| Formula | Space group | System | Functional | Remark | Result |
|---|---|---|---|---|---|
| trigonal intermetallic Rh2In2Sn | No. 164 | (10-10)-oriented surface, slab thickness = 3.8 Å | DFT-HSE06 | doubtful | mean density of states in a window of roughly ±0.2 eV centred on EF 0.553 states/eV per atom |
| tetragonal intermetallic La2Rh2Pd | No. 127 | (101)-oriented surface, slab thickness = 6.9 Å | DFT-r2SCAN | - | mean density of states in a window of roughly ±0.2 eV centred on EF 0.324 states/eV per atom |
| MoAlSb | - | (100) film, about 9 Å thick | DFT (LDA) | - | mean density of states in a window of roughly ±0.2 eV centred on EF 0.796 states/eV per atom |
| orthorhombic intermetallic Mg3Zn2 | No. 71 | (100)-oriented surface, slab thickness = 8.8 Å | DFT-r2SCAN | doubtful | mean density of states in a window of roughly ±0.2 eV centred on EF 0.448 states/eV per atom |
| ThCr2Si2-type BaRu2As2 | I4/mmm | (101) surface, 11.8 Å film | DFT-PBEsol | - | mean density of states in a window of roughly ±0.2 eV centred on EF 0.651 states/eV per atom |
| Rb2NbCl6 | Fm-3m | - | rMS-RPBEl | - | mean density of states in a window of roughly ±0.2 eV centred on EF 1.232 states/eV per atom |
| Y6AuAg5 | P2/m | (001) surface, 7.6 Å film | DFT-PBEsol | doubtful | mean density of states in a window of roughly ±0.2 eV centred on EF 1.028 states/eV per atom |
| orthorhombic gold tin antimonide Au2Sn2Sb | No. 36 | (010)-oriented surface, slab thickness = 18.8 Å | DFT-r2SCAN | - | mean density of states in a window of roughly ±0.2 eV centred on EF 0.427 states/eV per atom |
| HfRhPtIn | - | (100) film, about 8 Å thick, with Tl for the outermost In | DFT-r2SCAN | - | mean density of states in a window of roughly ±0.2 eV centred on EF 0.592 states/eV per atom |
| Zr2PdSi2 | Immm | (100) surface, 3.8 Å film | SG4 | - | mean density of states in a window of roughly ±0.2 eV centred on EF 0.962 states/eV per atom |
| CoPt | R3m | (11-20) surface, 4.0 Å film | DFT-r2SCAN | - | mean density of states in a window of roughly ±0.2 eV centred on EF 0.792 states/eV per atom; spin polarization ratio near the Fermi energy -56.22 %; largest on-site spin moment 2.225 Bohr magnetons |
| trigonal intermetallic MnPt2Ni9 | No. 164 | (0001)-oriented surface, slab thickness = 6.2 Å | PBEsol+SOC | - | mean density of states in a window of roughly ±0.2 eV centred on EF 1.514 states/eV per atom; largest on-site spin moment 3.406 Bohr magnetons; maximum on-site orbital magnetic moment (absolute value) 0.078 Bohr magnetons |
| cubic intermetallic SrLaAgIn | No. 216 | (110)-oriented surface, slab thickness = 5.5 Å | DFT-HSE06 | - | mean density of states in a window of roughly ±0.2 eV centred on EF 0.815 states/eV per atom |
| monoclinic intermetallic Ag8Sn3 | No. 12 | (100)-oriented surface, slab thickness = 13.6 Å | DFT-r2SCAN | - | mean density of states in a window of roughly ±0.2 eV centred on EF 0.292 states/eV per atom |
| FePt | C2/m | (100) surface, 4.3 Å film | DFT-PBEsol | - | mean density of states in a window of roughly ±0.2 eV centred on EF 0.960 states/eV per atom; spin polarization ratio near the Fermi energy -54.05 %; largest on-site spin moment 2.966 Bohr magnetons |
| scandium nickel silicide Sc2Ni6Si | - | (100)-oriented slab, film thickness ~8 Å, plane indexed on the ordered lattice, Pt replacing the outermost Ni atoms | HSEsol | - | mean density of states in a window of roughly ±0.2 eV centred on EF 0.393 states/eV per atom |
| monoclinic intermetallic Cr4Fe | No. 12 | - | TM | - | mean density of states in a window of roughly ±0.2 eV centred on EF 0.858 states/eV per atom; spin polarization ratio near the Fermi energy 19.83 %; largest on-site spin moment 1.757 Bohr magnetons |
| trigonal intermetallic Hf2NiCu3Ga2 | No. 156 | (11-20)-oriented surface, slab thickness = 6.2 Å | DFT-PBEsol | - | mean density of states in a window of roughly ±0.2 eV centred on EF 0.793 states/eV per atom |
| tetragonal intermetallic Y4Au5In | No. 123 | (110)-oriented surface, slab thickness = 10.0 Å | DFT-HSE06 | - | mean density of states in a window of roughly ±0.2 eV centred on EF 0.607 states/eV per atom |
| tetragonal intermetallic Ti4Co | No. 87 | - | DFT-PBEsol | - | mean density of states in a window of roughly ±0.2 eV centred on EF 1.298 states/eV per atom; Hill-averaged shear modulus GH 51.83 GPa; polycrystalline Young's modulus (Hill) 138.2 GPa; elastic stiffness constant C11 203.5 GPa; elastic stiffness constant C12 109.9 GPa; elastic stiffness constant C13 99.55 GPa |
| hexagonal yttrium nickel gallium silicide Y3NiGa3Si2 | No. 189 | (10-10)-oriented surface, slab thickness = 11.8 Å | DFT-HSE06 | - | mean density of states in a window of roughly ±0.2 eV centred on EF 0.222 states/eV per atom |
| orthorhombic intermetallic TiTa | No. 65 | (100)-oriented surface, slab thickness = 9.3 Å | DFT-HSE06 | - | mean density of states in a window of roughly ±0.2 eV centred on EF 1.183 states/eV per atom |
| monoclinic intermetallic PtPdZn4 | No. 12 | (100)-oriented surface, slab thickness = 12.2 Å | r2SCAN+SOC | - | mean density of states in a window of roughly ±0.2 eV centred on EF 0.257 states/eV per atom |
| LaAg2Al2 | I4/mmm | (100) surface, 6.7 Å film | r2SCAN+D4 | - | mean density of states in a window of roughly ±0.2 eV centred on EF 0.699 states/eV per atom |
| tetragonal intermetallic SrRhNiGa2 | No. 119 | (100)-oriented surface, slab thickness = 8.2 Å | vdW-DF3-opt2 | - | mean density of states in a window of roughly ±0.2 eV centred on EF 0.570 states/eV per atom |
| tetragonal Hf2Zr3C2N3 | No. 139 | (110)-oriented surface, slab thickness = 4.6 Å | DFT-PBEsol | - | mean density of states in a window of roughly ±0.2 eV centred on EF 0.383 states/eV per atom |
| hexagonal chromium germanide CrGe | No. 191 | (10-10)-oriented surface, slab thickness = 10.0 Å | DFT (LDA) | - | mean density of states in a window of roughly ±0.2 eV centred on EF 0.777 states/eV per atom |
| hexagonal lanthanum copper phosphide La2Cu6P3 | No. 189 | (10-10)-oriented surface, slab thickness = 6.2 Å | r2SCAN+SOC | - | mean density of states in a window of roughly ±0.2 eV centred on EF 0.330 states/eV per atom |
| intermetallic Au5CuBi4 | - | (110)-oriented slab, film thickness ~12 Å | DFT-HSE06 | - | mean density of states in a window of roughly ±0.2 eV centred on EF 0.423 states/eV per atom |
| orthorhombic zirconium niobium vanadium nitride ZrNb2VN4 | No. 44 | - | DFT-r2SCAN | - | mean density of states in a window of roughly ±0.2 eV centred on EF 0.413 states/eV per atom |
| tetragonal hafnium ruthenium silicide HfRu2Si2 | No. 139 | (100)-oriented surface, slab thickness = 6.1 Å | DFT-HSE06 | - | mean density of states in a window of roughly ±0.2 eV centred on EF 0.391 states/eV per atom |
| hexagonal calcium platinum phosphide CaPtP | No. 194 | (11-20)-oriented surface, slab thickness = 6.0 Å | DFT-r2SCAN | - | mean density of states in a window of roughly ±0.2 eV centred on EF 0.995 states/eV per atom |